Computed values

A C atom (in a molecule with no bond to the surface; bonded to N and 3 C; one of 2 alike) of intact adsorbed Mo(NtBu)2(NMe2)2 on α-cristobalite SiO2(101) with 2.4 OSiMe3 and 2.4 OH per nm² (coverage 0.61 per nm²) was studied in r2SCAN ΔSCF on r2SCAN+rVV10 geometries (remark: not checked against measurements; one of several forms of this termination), where its core-level C 1s binding-energy shift (relative to C bonded to N and 3 C in gaseous Mo(NtBu)2(NMe2)2) equals -0.69 eV, its initial-state part of the C 1s shift (relative to C bonded to N and 3 C in gaseous Mo(NtBu)2(NMe2)2) equals -0.09 eV and its final-state (screening) part of the C 1s shift (relative to C bonded to N and 3 C in gaseous Mo(NtBu)2(NMe2)2) equals -0.60 eV.